Calculated properties

Formula	Symmetry	System	Theory	Remark	Result
MnC2O6	P21/c	-	LDA+U	-	highest spin moment of any atom 3.239 Bohr magnetons
PdNiGeSi	Pmn21	(010) surface, 11.1 Å film	PBE	doubtful: it includes the strain energy of another functional's geometry	surface formation energy 1.28 J m⁻²
ordered Sc$_{0.5}$In$_{0.5}$N	Cm	-	optB86b-vdW	-	m$_{h}$* (harmonic average over directions) 0.721 m0
HfTi2N2O	I4mm	(110) surface, 4.3 Å film	LDA	-	average DOS within approximately ±0.2 eV of the Fermi level 0.514 states/eV per atom
Co	-	thin film exposing the (0001) face, thickness ≈ 8 Å	RPBE	-	average DOS within approximately ±0.2 eV of the Fermi level 0.699 states/eV per atom; spin polarization around the Fermi energy -58.12 %; highest spin moment of any atom 1.751 Bohr magnetons
YbSi	-	thin film exposing the (001) face, ca. 8 Å thick, outermost silicon exchanged for arsenic	PBEsol	doubtful	E$_{vac}$ − E$_{F}$ 2.80 eV
FeMgO$_{2}$(11$\bar{2}$0) slab	R$\bar{3}$m	8.9 Å thick layer	PBEsol	-	average nearest-neighbor distance ⟨d$_{NN}$⟩ 2.025 Å; film thickness measured between the outermost atomic centers 7.297 Å; smallest interatomic separation 1.986 Å
NbSe$_{2}$	P6$_{3}$/mmc	neutral hydrogen at an interstitial site, 24-atom supercell	PBE+D3(BJ)	doubtful	average DOS within approximately ±0.4 eV of the Fermi level 0.573 states/eV per atom